First-principles data

Crystal, Symmetry, Theory, Alloy formation enthalpy from the P4/mmm parent compounds Nb3Fe and V3Fe [meV/atom]
Nb3V3Fe2, Fmmm, DFT-PBEsol, 93.24